Si on Ir's site in IrO2 (P42/mnm) was studied in r²SCAN (remark: not checked against measurements), where its solution energy (against bulk Si and bulk Ir) equals -4.65 eV.
interstitial W in amorphous GeSe (in charge state +6, E_F = (E_VBM + E_CBM)/2, averaged over the most favourable site per cell) was studied in HSE06 on r2SCAN geometries (remark: not checked against measurements; a learned potential made the glass), where its solution energy (against a free W atom) equals -3.35 eV.
Within optB86b-vdW on r2SCAN geometries, Zn on Ru's site in RuTi (Pm-3m) (remark: not checked against measurements) is found to have a solution energy (against bulk Zn and bulk Ru) of 1.37 eV.
Within optB86b-vdW on r2SCAN geometries, Ga on N's site in Ta5N6 (P63/mcm) (remark: not checked against measurements) is found to have a solution energy (against bulk Ga and N2) of 4.54 eV.
Be on Ta's site in TiTaN2 (I41/amd) (an ordered alloy) was studied in PBEsol on r2SCAN geometries (remark: not checked against measurements), where its solution energy (against bulk Be and bulk Ta) equals 1.05 eV.
Within optB86b-vdW on r2SCAN geometries, the Ta interstitial in ruthenium monosilicide (Pm-3m) (remark: not checked against measurements; it pushes an atom of Si off its site) is found to have a solution energy (against bulk Ta) of 6.46 eV.
Within r²SCAN, an extra Au atom in OSG (SiCOH) in which one quarter of the bridges are CH2 (in charge state +3, E_F = (E_VBM + E_CBM)/2, averaged over the most favourable site per cell) (remark: not checked against measurements; the glass is a bond-switching model) is found to have a solution energy (against bulk Au) of 9.95 eV and a solution energy (against a free Au atom) of 6.52 eV.
Within RPBE on r2SCAN geometries, Cd incorporated on the Ta sublattice in tantalum monocarbide (Fm-3m) (remark: not checked against measurements) is found to have a solution energy (against bulk Cd and bulk Ta) of 5.25 eV.